Calculated properties

Li2MgCl4 [Cmmm] (fixed Li2MgBr4 cell) was studied in PBEsol+D3(BJ), where its me* equals 0.44 m_e. Within DFT (PBEsol), Ti2Co3Al [P4/mmm] (-2.25% biaxial strain in the (001) plane) is found to have a theoretical energy gap of 0.0 eV. Within HSE06 hybrid DFT, Ag2MgSnS4 [Ama2] is found to have a theoretical energy gap of 1.5 eV. Within rev-vdW-DF2, Br3F [Cmc21] (under an applied pressure of 6 GPa) is found to have an atomic volume of 21 Å3/atom.